First-principles data

formula, space group, theory, result
Ca7MgSeSTe6, "Pm, #6", r²SCAN, mean Mg–neighbor distance (4 nearest neighbors) 2.727 Å; mean Ca–neighbor distance (4 nearest neighbors) 3.055 Å
MgZn2Te3, Cmc21, PBEsol, mean Mg–neighbor distance (4 nearest neighbors) 2.787 Å
MgZn3S2Te2, "C2, #5", r²SCAN, mean Mg–neighbor distance (4 nearest neighbors) 2.610 Å; mean Zn–neighbor distance (4 nearest neighbors) 2.503 Å